Q: What does r2SCAN meta-GGA give for amorphous 81.7SiO2·13.6CaO·4.7P2O5 (remark: a learned potential made the glass)?
A: The ε_s is 5.15.

Q: What does r2SCAN meta-GGA give for amorphous In0.5Zn0.32Sn0.11Ge0.07O1.43 (remark: a learned potential made the glass)?
A: The ε_s is 13.7.

Task: estimate the r2SCAN meta-GGA result for amorphous Sn0.52In0.38Zn0.1O1.71 (remark: a learned potential made the glass).
Answer: ε_s 14.7

Q: What does r2SCAN meta-GGA give for amorphous Mg50Zr50 oxide (remark: a learned potential made the glass)?
A: The ε_s is 18.9.

Task: estimate the r2SCAN meta-GGA result for amorphous Ge40S33Te27 (remark: a learned potential made the glass).
Answer: ε_s 14.1

Q: What does r2SCAN meta-GGA give for amorphous Al50Si45Zr5 oxynitride with 33% N (remark: a learned potential made the glass)?
A: The ε_s is 7.86.

Q: What does r2SCAN meta-GGA give for amorphous In0.59Sn0.31Zn0.1O1.605 (remark: a learned potential made the glass)?
A: The ε_s is 17.2.

Task: estimate the r2SCAN meta-GGA result for amorphous Ga22Ge36Te42 (remark: a learned potential made the glass).
Answer: ε_s 20.2